Calculated properties

A film with its surfaces parallel to the (311) planes of Li2O (roughly 14 Å in thickness, outermost Li sites occupied by Cu) was studied in HSE06 hybrid DFT, where its valence band maximum below the vacuum level equals 4.1 eV. Within r2SCAN meta-GGA, the point defect Hg_In (site 3 of 5) in In5Ga2P3Sb4 in Cm, monoclinic (1 of 15 replaced) is found to have an a-axis length of 7.495 angstrom, a lattice parameter b of 4.331 angstrom, a c lattice constant of 25.40 angstrom, a mean distance between the dopant and its 4 nearest neighbours of 2.739 angstrom and a change in cell volume per atom of -0.392 %.